compound; symmetry; case; method; lowest zone-center optical phonon frequency (negative if imaginary) [cm-1]
TiAgAl₂; P4/mmm; -; PET-OMat-S (machine-learned potential); 139.1
MoSe₂; -; freestanding sheet, ε_biax = +3% in plane; MS2; 164.9
ZrTe₂; P3̄m1; biaxial ε_∥ = +2%, (0001) plane; optB88-vdW; 98.69
K2PtC2; P-3m1; +3% biaxial strain in the (11-20) plane; DFT-PBEsol; 54.50
Cs2FCl; R-3m; -1.2% biaxial strain in the (0001) plane; DFT-PBEsol; 47.04
ScAuSTe; Pmm2; -; PET-OMAD-S (machine-learned potential); 55.50
Mg₂TiSiO₆; R3; -; rigid-ion Morse (force field); 200.5
CoCu₂Ti; P4mm; -; PET-OMat-S (machine-learned potential); 151.9